Simulation summary

r2SCAN predicts that the (111) surface of VTc (Pm-3m) (ending in half a plane of Tc over V) has a vacuum work function of 3.96 eV. r2SCAN gives the Al15AuCu4La5(001) surface (I4mm) (outermost layer Cu, subsurface 2 Al, Al, La, Cu, 2 Al, Al, La, Cu, 2 Al, Al, La and Au) a vacuum work function of 4.51 eV. r2SCAN gives the L21 ZnNi2Ge(111) surface (outermost layer half a plane of Ni, subsurface Zn) a vacuum work function of 4.55 eV. r2SCAN predicts that the InCu4Gd(111) surface (F-43m) (outermost layer 3 Cu, subsurface Gd) has a vacuum work function of 4.87 eV. r2SCAN predicts that the CoGdSi2(001) surface (Cmcm) (outermost layer CoGdSi2, subsurface CoGdSi2) has a vacuum work function of 4.00 eV. r2SCAN gives the (101) surface of Ba6ZnAl (I4/mmm) (ending in half a plane of Zn over Ba) a vacuum work function of 2.23 eV. r2SCAN predicts that the NbTi3N4(100) surface (Pm-3m) (outermost layer TiNbN2, subsurface Ti2N2) has a vacuum work function of 2.71 eV. r2SCAN gives the antiperovskite AlY3C(210) surface (outermost layer YAl, subsurface Y2C) a vacuum work function of 3.01 eV. r2SCAN gives the Mo5Ta(20-1) surface (C2/m) (outermost layer 3 Mo, subsurface TaMo2) a vacuum work function of 4.51 eV. r2SCAN gives the (010) surface of Ni3Sn(PO4)4 (Pm) (ending in O over O and NiSnP2O4) a vacuum work function of 7.11 eV. r2SCAN gives the Ir3Ge7(100) surface (Im-3m) (outermost layer half a plane of Ge, subsurface IrGe4) a vacuum work function of 4.71 eV. r2SCAN gives the G-phase Co16Ti6Si7(100) surface (outermost layer 4 Co, subsurface 4 Co and Ti) a vacuum work function of 4.48 eV. r2SCAN gives the Mg6Si2N(110) surface (Fm-3m) (outermost layer half a plane of Mg, subsurface Mg2Si2N) a vacuum work function of 3.03 eV. r2SCAN gives the VNbMnSe4(001) surface (Cm) (outermost layer V, subsurface Se) a vacuum work function of 3.62 eV. r2SCAN predicts that the IrRuSr2O6(11-20) surface (R-3) (outermost layer 2 O, subsurface O) has a vacuum work function of 4.84 eV. r2SCAN predicts that the Ga2Cu4TiSc(101) surface (P4/mmm) (outermost layer Cu, subsurface Cu and 2 Ga) has a vacuum work function of 3.91 eV. r2SCAN gives the OsSr3O6(100) surface (P-1) (outermost layer O, subsurface O and SrOs) a vacuum work function of 3.24 eV. r2SCAN predicts that the gamma-SnCu3(110) surface (Fm-3m) (outermost layer SnCu3, subsurface SnCu3) has a vacuum work function of 4.52 eV. r2SCAN gives the Al2Ti5C3 MAX phase(0001) surface (outermost layer Al, subsurface Ti and C) a vacuum work function of 4.32 eV. r2SCAN gives the RhHf(110) surface (Pm-3m) (outermost layer RhHf, subsurface RhHf) a vacuum work function of 4.02 eV. r2SCAN gives the Mn2UGe2(001) surface (I4/mmm) (outermost layer half a plane of U, subsurface Ge) a vacuum work function of 3.04 eV. r2SCAN+rVV10 predicts that the Bi2Ca(010) surface (Cmcm) (outermost layer Bi, subsurface Ca) has a vacuum work function of 3.56 eV. r2SCAN predicts that the IrLaGe(112) surface (I41md) (outermost layer Ir, subsurface La) has a vacuum work function of 3.50 eV. r2SCAN gives a (221)-oriented surface of NdB4 (neodymium tetraboride) (P4/mbm) (outermost layer 2 B, subsurface Nd) a vacuum work function of 3.90 eV. r2SCAN predicts that the Pd9Zr5P7(010) surface (Amm2) (outermost layer Zr, subsurface P) has a vacuum work function of 3.42 eV. r2SCAN gives the In2Sc6O(111) surface (Fm-3m) (outermost layer half a plane of O, subsurface Sc3In) a vacuum work function of 3.82 eV. r2SCAN gives the CrB-type strontium monogermanide(001) surface (outermost layer half a plane of SrGe, subsurface SrGe) a vacuum work function of 2.87 eV. r2SCAN predicts that the NiGdSb2(001) surface (P4/nmm) (outermost layer 2 Sb, subsurface Gd) has a vacuum work function of 5.19 eV. r2SCAN+rVV10 predicts that the InTe5(100) surface (Cm) (outermost layer Te, subsurface Te and Te) has a vacuum work function of 5.03 eV. r2SCAN+rVV10 predicts that the (010) surface of Tb6CoTe2 (Pmc21) (ending in Tb over Te) has a vacuum work function of 3.15 eV. r2SCAN gives the PtLaSr2(001) surface (P4/nmm) (outermost layer Sr, subsurface Sr, Sr and Pt) a vacuum work function of 2.49 eV. r2SCAN gives the SnGa5SrBa4(10-11) surface (P-6m2) (outermost layer Ba (out of BaGa), subsurface Sr (out of BaSr) and Ga3Sn) a vacuum work function of 2.10 eV.